First-principles data

r²SCAN predicts that CsAmMo2O8 in Pccm has a sizes of spin moments (with spin-orbit coupling, Am) of 5.24 μB.

r²SCAN gives InPaV2O8 in I-4 a sizes of spin moments (with spin-orbit coupling, V) of 0.71 μB and a net spin moment (with spin-orbit coupling) of 1.99 μB per formula unit.

r²SCAN gives CoIrCuGe in F-43m a sizes of spin moments (with spin-orbit coupling, Co) of 1.45 μB.

r2SCAN+rVV10 gives Pb2IrBr8 in P-1 a sizes of spin moments (with spin-orbit coupling, Ir) of 0.03 μB.

r²SCAN predicts that Li3Mn2PaSe6 in C2/m has a sizes of spin moments (with spin-orbit coupling, Mn) of 4.40 μB.

r²SCAN predicts that Sc2MnPt9 in P4/mmm has a sizes of spin moments (with spin-orbit coupling, Mn) of 4.12 μB and a net spin moment (with spin-orbit coupling) of 4.59 μB per formula unit.

r2SCAN+U gives LiUBr5 in C2/c a sizes of spin moments (with spin-orbit coupling, U) of 1.84 μB and a net spin moment (with spin-orbit coupling) of 1.90 μB per formula unit.

r2SCAN+U predicts that MgInUCl6 in P-31c has a sizes of spin moments (with spin-orbit coupling, U) of 2.61 μB and a net spin moment (with spin-orbit coupling) of 2.90 μB per formula unit.

r2SCAN+rVV10 gives CuNpI6 in C2/m a sizes of spin moments (with spin-orbit coupling, Cu) of 0.32 μB and a sizes of spin moments (with spin-orbit coupling, Np) of 2.99 μB.

r²SCAN predicts that NbCoIrAl in F-43m has a sizes of spin moments (with spin-orbit coupling, Co) of 1.73 μB, a sizes of spin moments (with spin-orbit coupling, Ir) of 0.19 μB and a net spin moment (with spin-orbit coupling) of 1.99 μB per formula unit.

r2SCAN+U gives Cs2BiPuO6 in Fm-3m a sizes of spin moments (with spin-orbit coupling, Pu) of 1.30 μB.

r²SCAN predicts that Ac3CuAl2O9 in P-3m1 has a sizes of spin moments (with spin-orbit coupling, Cu) of 1.01 μB.